r²SCAN+rVV10 gives Ge1 Te4 Zn2 (I-42m) a magnetic moment of 0.00 μB per atom.
r²SCAN+rVV10 gives Ba2OTe (P4/nmm) a magnetic moment of 0.00 μB per atom.
HSE06 gives Zn8NiSc15O32 (C2/m) (remark: the magnetic order is undecided) a magnetic moment of 0.02 μB per atom.
r²SCAN+rVV10 predicts that Ag2HgGeSeS3 (Pc) has a magnetic moment of 0.00 μB per atom.
r2SCAN gives Ca1 Ge2 Rh3 (P6/mmm) a magnetic moment of 0.00 μB per atom.
r²SCAN+rVV10 predicts that Dy2 Pb1 Te4 (P2/m) (remark: 4f moments left out) has a magnetic moment of 0.00 μB per atom.
HSE06 predicts that Ga2 O4 V1 (P4122) has a magnetic moment of 0.00 μB per atom.
r²SCAN+U predicts that Mn1 Se4 Y2 (Fd-3m) has a magnetic moment of 0.00 μB per atom.
PBEsol predicts that As5 La6 Te1 (C2/m) has a magnetic moment of 0.00 μB per atom.
r²SCAN+rVV10 gives Ag2PbHgTe3S (Cm) a magnetic moment of 0.00 μB per atom.
r2SCAN gives Co7 Fe9 (Pm-3m) a magnetic moment of 2.41 μB per atom.
r²SCAN+rVV10 predicts that SrMg2Ag4 (I4/mmm) has a magnetic moment of 0.00 μB per atom.
PBEsol gives C3 Ga2 Zr5 (R-3m) a magnetic moment of 0.00 μB per atom.
LDA predicts that Ni3P-type Ta3Ge has a magnetic moment of 0.00 μB per atom.
r2SCAN predicts that In1 Ta4 (R-3m) has a magnetic moment of 0.00 μB per atom.
rev-vdW-DF2 predicts that ordered Sn0.9375Ge0.0625H4 (P1) has a magnetic moment of 0.00 μB per atom.
optB86b-vdW gives Sb2TeS2 (R3m) a magnetic moment of 0.00 μB per atom.
r2SCAN gives In4Ge2O8(OH)F3 (Pc) a magnetic moment of 0.00 μB per atom.
HSEsol predicts that Cd15 Hg8 Mg8 Pb1 Se32 (P-4) has a magnetic moment of 0.00 μB per atom.
r²SCAN+rVV10 predicts that Bi4 Pr2 Zn1 (P-4m2) (remark: 4f moments left out) has a magnetic moment of 0.00 μB per atom.
r²SCAN+rVV10 gives FeSn2(CN)6 (P-3) a magnetic moment of 0.00 μB per atom.
r2SCAN predicts that Ba2 In1 Na1 O4 (P4/mmm) has a magnetic moment of 0.00 μB per atom.
r2SCAN predicts that Gd1 Ir1 (Cmcm) (remark: the magnetic order is undecided) has a magnetic moment of 0.00 μB per atom.
r2SCAN predicts that Hg1 N1 Th1 (P21/m) has a magnetic moment of 0.00 μB per atom.